First-principles data

At the ωB97M-V//r2SCAN+rVV10 level, the reaction [C4H9O]* + Ru(tmm)(CO)3 → [C4H9O]Ru(tmm)(CO)2* + CO (Ru(tmm)(CO)3 = tricarbonyl(trimethylenemethane)ruthenium) at a full inhibitor layer of butanal (bound by butanal + H* → C4H9O*; 3.0 per nm²) on hydroxylated monoclinic ZrO2(-111), with 4.5 bridging OH per nm² (1.33 nm² cell) (remark: not checked against measurements) shows a ΔE_rxn (separated reactants → adsorbed products) of 1.15 eV.